First-principles data

1. PbGeTe4 [I422]: PET-MAD-S 1.6 (machine-learned potential) (remark: doubtful: the cell and its end members may not have kept one structure) energy relative to the composition-weighted average of PbTe₂ and GeTe₂ in their I4/mcm forms 31.51 meV/atom
2. Pb3GeTe8 [P422]: r2SCAN+SOC (remark: doubtful: it includes the strain energy of another functional's geometry) energy relative to the composition-weighted average of PbTe₂ and GeTe₂ in their I4/mcm forms 7.469 meV/atom